HSE06-D3//r²SCAN+rVV10 predicts that atomic N adsorbed on α-cristobalite SiO2(101) with 4.9 F per nm² (coverage 0.61 per nm², reacted: NO (with O from the surface, on Si)) (remark: not checked against measurements; other products may be lower) has a reactive adsorption energy from the gas (negative if exothermic) of -0.72 eV.
vdW-DF2 gives CF3COOH adsorbed on bare RuO2(110) (coverage 0.85 per nm², reacted: split into C2O2F3 (on Ru) and H (on O), 1 O-H bond opened) (remark: the same calculation in r2SCAN+rVV10 missed its lab check; other products may be lower) a reactive adsorption energy from the gas (negative if exothermic) of -2.40 eV.
HSE06-D3//r²SCAN+rVV10 predicts that SiH3(NMe2) adsorbed on bare wurtzite ZnO(10-10) (coverage 0.75 per nm², reacted: split into SiC2H8N (on O and Zn) and H (on Zn), 1 Si-H bond opened) (remark: not checked against measurements; other products may be lower) has a reactive adsorption energy from the gas (negative if exothermic) of -2.70 eV.
RPBE-D3//r²SCAN+rVV10 gives H<sub>2</sub>O<sub>2</sub> adsorbed at the bare (-111) face of monoclinic ZrO<sub>2</sub> (coverage 0.75 per nm², reacted: split into O2H (on Zr) and H (on O), 1 O-H bond opened) (remark: other products may be lower) a reactive adsorption energy from the gas (negative if exothermic) of -1.52 eV.